Calculated properties

DFT (LDA) gives a (001)-oriented film of nickel hydride (thickness ≈ 9 Å, Co substituted for the outermost Ni) a net spin moment of 0.32 μ_B/atom.
DFT (PBEsol) gives a two-dimensional (2D) nanosheet of VCr₂Se₂Te₄ a net spin moment of 0.51 μ_B/atom.
DFT (r2SCAN) gives CoCu2 (C2/m) a net spin moment of 0.57 μ_B/atom.
DFT (r2SCAN) predicts that the (0001) facet of Ta-Co compound TaCo₃ (R3̄m, no. 166) (10.3 Å thick film) has a net spin moment of 0.55 μ_B/atom.